{"formula": "Cu(111)", "xc": "r²SCAN+rVV10", "ε_d − E_F of surface-layer Cu [eV]": -2.63}
{"formula": "Cu-doped Ir(111) with 0.25 ML Cu substituted in the surface layer", "xc": "r²SCAN+rVV10", "remark": "the added element's arrangement is assumed", "ε_d − E_F of surface-layer Cu [eV]": -2.48, "ε_d − E_F of surface-layer Ir [eV]": -2.13}